TiZrSi (space group I4/mmm, tetragonal) / PBEsol+DMFT / largest long-lived d-shell local moment in the paramagnetic state 0.305 Bohr magnetons / largest instantaneous d-shell magnetic moment 1.660 Bohr magnetons / quasi-particle mass in units of the bare band mass 1.221
CoSnGe (space group F$\bar{4}$3m, cubic) / PBEsol+DMFT / largest long-lived d-shell local moment in the paramagnetic state 0.098 Bohr magnetons / largest instantaneous d-shell magnetic moment 1.331 Bohr magnetons / quasi-particle mass in units of the bare band mass 1.217
Ta$_2$V (space group I4/mmm, tetragonal) / PBEsol+DMFT / largest long-lived d-shell local moment in the paramagnetic state 0.456 Bohr magnetons / largest instantaneous d-shell magnetic moment 1.889 Bohr magnetons / quasi-particle mass in units of the bare band mass 1.212
TlMoOCl$_4$ (space group C2, monoclinic) / PBEsol+DMFT / largest long-lived d-shell local moment in the paramagnetic state 0.897 Bohr magnetons / largest instantaneous d-shell magnetic moment 1.716 Bohr magnetons
ZnTi$_2$N (space group R$\bar{3}$m, rhombohedral) / PBEsol+DMFT / largest long-lived d-shell local moment in the paramagnetic state 0.126 Bohr magnetons / largest instantaneous d-shell magnetic moment 1.577 Bohr magnetons / quasi-particle mass in units of the bare band mass 1.188
RuW$_2$ (space group P4/mmm, tetragonal), on the lattice of Ta2Ru / PBEsol+DMFT / largest long-lived d-shell local moment in the paramagnetic state 0.284 Bohr magnetons / largest instantaneous d-shell magnetic moment 1.576 Bohr magnetons / quasi-particle mass in units of the bare band mass 1.169
GaAl$_2$Zn$_6$V$_3$ (space group C2/m, monoclinic), -0.75% biaxial strain in the (001) plane / PBEsol+DMFT / largest long-lived d-shell local moment in the paramagnetic state 0.320 Bohr magnetons / largest instantaneous d-shell magnetic moment 1.954 Bohr magnetons / quasi-particle mass in units of the bare band mass 1.332
Mn2CoSn3 (space group Cmmm) / PBEsol+DMFT / largest long-lived d-shell local moment in the paramagnetic state 2.895 Bohr magnetons / largest instantaneous d-shell magnetic moment 3.199 Bohr magnetons
InV$_2$N (space group R$\bar{3}$m, rhombohedral) / PBEsol+DMFT / largest long-lived d-shell local moment in the paramagnetic state 0.385 Bohr magnetons / largest instantaneous d-shell magnetic moment 1.877 Bohr magnetons / quasi-particle mass in units of the bare band mass 1.419
CuRu$_2$Co (space group P4/mmm, tetragonal) / PBEsol+DMFT / largest long-lived d-shell local moment in the paramagnetic state 0.520 Bohr magnetons / largest instantaneous d-shell magnetic moment 1.598 Bohr magnetons / quasi-particle mass in units of the bare band mass 1.547
InRuZr$_2$ (space group P4/mmm, tetragonal) / PBEsol+DMFT / largest long-lived d-shell local moment in the paramagnetic state 0.080 Bohr magnetons / largest instantaneous d-shell magnetic moment 1.488 Bohr magnetons / quasi-particle mass in units of the bare band mass 1.027
VPtS3Se (space group P3m1) / PBEsol+DMFT / largest long-lived d-shell local moment in the paramagnetic state 0.952 Bohr magnetons / largest instantaneous d-shell magnetic moment 1.986 Bohr magnetons / quasi-particle mass in units of the bare band mass 1.886
Ni$_2$CuPt$_6$Co$_3$ (space group C2/m, monoclinic) / PBEsol+DMFT / largest long-lived d-shell local moment in the paramagnetic state 1.648 Bohr magnetons / largest instantaneous d-shell magnetic moment 1.909 Bohr magnetons / quasi-particle mass in units of the bare band mass 3.901
V$_3$HfN$_4$ (space group Pmm2, orthorhombic) / PBEsol+DMFT / largest long-lived d-shell local moment in the paramagnetic state 0.554 Bohr magnetons / largest instantaneous d-shell magnetic moment 1.753 Bohr magnetons / quasi-particle mass in units of the bare band mass 1.493
Cu$_2$Co (space group C2/m, monoclinic), on the lattice of IrCu2 / PBEsol+DMFT / largest long-lived d-shell local moment in the paramagnetic state 1.345 Bohr magnetons / largest instantaneous d-shell magnetic moment 1.747 Bohr magnetons / quasi-particle mass in units of the bare band mass 4.396
Ni$_2$Y$_2$Te (space group P$\bar{6}$m2, hexagonal) / PBEsol+DMFT / largest long-lived d-shell local moment in the paramagnetic state 0.112 Bohr magnetons / largest instantaneous d-shell magnetic moment 1.010 Bohr magnetons / quasi-particle mass in units of the bare band mass 1.227